Calculated properties

(001)Si/SiO₂ structure (model no. 2), Si atom (bonded to 1 O at 1.68 Å and 3 Si at 2.34 to 2.40 Å; 2.0 Å from the defect's centre; 2.7 Å into the Si from the interface) at a regular Si-Si bond with added Cl (charge +1; 1.5 Å into the Si from the interface) in a stack by PBEsol ΔSCF on HSE06 geometries (remark: atoms' shifts narrowly missed their lab check; one small model of the interface; the named bond stays whole, and another breaks; the frozen core made Si's shifts 12% too large in test molecules) => core-level Si 2p binding-energy shift (relative to the same atom without the defect) 0.44 eV, initial-state part of the Si 2p shift (relative to the same atom without the defect) 0.49 eV, final-state (screening) part of the Si 2p shift (relative to the same atom without the defect) -0.05 eV